First-principles data

LAK on r²SCAN geometries predicts that an O atom (bonded to 1 In, 1 Ga and 1 Zn; 3.94 Å from the defect) at an O vacancy (charge 0; the missing O was bonded to 3 In and 1 Ga; nearest metals In at 2.2 Å, Ga at 2.2 Å, In at 2.4 Å, In at 2.8 Å and In at 3.0 Å) in InGaZnO4 (amorphous, low density, 5.53 g/cm³) (remark: such values missed their lab check; a learned potential made the glass) has a ¹⁷O quadrupole coupling C_Q (eQV_zz/h) of 4.58 MHz.